First-principles data

tetragonal Ti2ZnSn (space group #123) / r2SCAN+rVV10 / density of states within about 0.2 eV of the Fermi level: 0.672 states/eV per atom / mean Fermi velocity: 4.013 10⁵ m/s
monoclinic SrCa4CdSe6 (space group #12), -1.2% equibiaxial strain in (010) / DFT-r2SCAN / energy relative to the unstrained cell: 2.513 meV/atom / mean in-plane stress, positive in tension: -1.289 GPa
orthorhombic Hf3PbO8 (space group #71), -3% equibiaxial strain in (001) / DFT-r2SCAN / longest distance from Hf to its first shell of neighbours: 2.088 Å / strain normal to the (001) plane: 1.219 %
monoclinic BaSrGe4P4 (space group #10) / DFT-HSE06 (remark: doubtful: it includes the strain energy of another functional's geometry) / energy of mixing from SrGe2P2 and BaGe2P2 in the R-3m structure: 2.329 meV/atom
cubic Ca3PBr3 (space group #221), uniaxial ε_[001] = -1.5%, ε_⊥ = 0 / DFT-r2SCAN / calculated band gap: 2.0 eV
rhombohedral Cd7SeTe6 (space group #160) / DFT-r2SCAN / hole mass (harmonic mean over directions): 0.224 m_e
In3Ga (space group Pm-3m) / DFT-r2SCAN / lowest optical phonon at the zone centre (negative if imaginary): 32.55 cm⁻¹
triclinic In2GaAlSb3As (space group #1) / DFT-r2SCAN (remark: without LO-TO splitting) / highest zone-center phonon: 327 cm⁻¹
orthorhombic Mg2Cu3Zn3 (space group #38) / r2SCAN+SOC / calculated band gap: 0.0 eV
In2Ga5Sb7 (space group R3m) / PBE0 / calculated band gap: 0.8 eV
NaSr2RbCl6 (space group R3) / DFT-PBEsol / volume: 31 Å³ per atom
trigonal Na2CdTe2 (space group #156) / PET-OMAD-S (machine-learned potential) / volume: 30 Å³ per atom